Simulation summary

single W adatom on the Cu_0.75Co_0.25 top layer of Cu(100) | RPBE (remark: not checked against measurements; the adatom is metastable, as it's lower once it enters or rearranges the surface; probably depends on the cell's size; functionals disagree on its spin; the added element's arrangement is assumed) | exchange-mechanism migration barrier of the adatom at the surface 0.443 eV
single Cu adatom on the Ta_0.75Sb_0.25 top layer of Ta(110) | RPBE (remark: not checked against measurements; the adatom is metastable, as it's lower once it enters or rearranges the surface; probably depends on the cell's size; the added element's arrangement is assumed) | exchange-mechanism migration barrier of the adatom at the surface 0.668 eV
single aluminum atom on the (100) face of gold | r2SCAN+rVV10 (remark: this method missed its lab check on barriers; a lower route may have been missed) | exchange-mechanism migration barrier of the adatom at the surface 0.113 eV
a single Ag adatom on two layers of pseudomorphic Ag on Mo(110) | RPBE (remark: not checked against measurements; the search for paths was incomplete; a lower route may have been missed; the added element's arrangement is assumed) | exchange-mechanism migration barrier of the adatom at the surface 0.487 eV